DFT results

| Formula | Space group | Case | Theory | Result |
|---|---|---|---|---|
| CaZrS₃ | #155 | - | PET-MAD-S 1.6+D3(BJ) (machine-learned potential) | bulk modulus B 72 GPa |
| Bi2Sb4Se6Te3 | C2/m | sheet, 1 layer | r²SCAN+D3(BJ) | electron effective mass 0.12 mₑ |
| thortveitite-type In₂Ge₂O₇ | - | (110) surface, d_slab = 5.3 Å | PBEsol+D3 | ionization potential 7.34 eV |
| Al₂InB₃As₆ | #8 | - | PET-OMat-S (machine-learned potential) | transverse sound velocity vt of the polycrystalline aggregate 3.229 km/s; Debye characteristic temperature from elastic data 396.1 K |
| α-PtO₂ | #164 | 2D form, number of layers: 2 | PBE+D3(BJ) | average distance from each atom to its closest neighbor 2.046 Å; thickness between the outermost atoms 6.122 Å; avg. interlayer spacing 4.225 Å |
| Ga2O3 | - | (100) film, about 12 Å thick, with In for the outermost Ga | LDA | average distance from each atom to its closest neighbor 1.863 Å; thickness between the outermost atoms 10.38 Å; nearest-neighbor distance between a substituted site and the rest of the film 2.070 Å |
| Ta₂TiC₃ | #71 | (001) surface, d_slab = 9.3 Å | LDA | calculated energy gap 0.00 eV |
| Zn₄SnSiO₈ | #216 | N incorporated on the O sublattice (1-fold site), 1 out of 32 | r²SCAN+rVV10 | total spin moment per cell 1 μB; largest atomic spin magnetic moment 0.393 μB |